DFT results

| Compound | System | Method | Remark | Oxygen-17 quadrupolar coupling C_Q [MHz] |
|---|---|---|---|---|
| InGaZnO4 (amorphous, low density, 4.75 g/cm³) | O atom (bonded to 2 In and 1 Zn; 3.95 Å from the defect) at an O vacancy holding one H (charge -1; as H on metal; the missing O was bonded to 1 In, 1 Ga and 1 Zn; nearest metals Zn at 1.6 Å, Ga at 2.0 Å, In at 2.5 Å, Ga at 3.2 Å and Zn at 3.7 Å) | HSE06 on r2SCAN geometries | such values missed their lab check; a learned potential made the glass; metals trap two of the electrons, and in HSE06 such forms are almost never as stable as charge +1 | 4.87 |